Computed values

ScCo6Ge6 (space group No. 189) | DFT (r2SCAN) | C11: 306 GPa | C12: 93.5 GPa | C13: 82.2 GPa | C33: 444 GPa | C44: 89.6 GPa
brezinaite (Cr3S4) (space group No. 12) | DFT (r2SCAN) | magnetization M: 0.00 μ_B/atom
AlPaGeO6 (space group No. 163) | r²SCAN + SOC | magnitude of the valence-band spin splitting: 0.00 meV | valence-band spin-splitting coefficient α: 0.00 eV Å | conduction band spin-splitting energy: 0.00 meV | SOC-induced spin-splitting parameter α (conduction band): 0.00 eV Å
C10H14N8NiO2 (space group No. 12) | r²SCAN+rVV10 | magnetisation μ0M: 0.067 T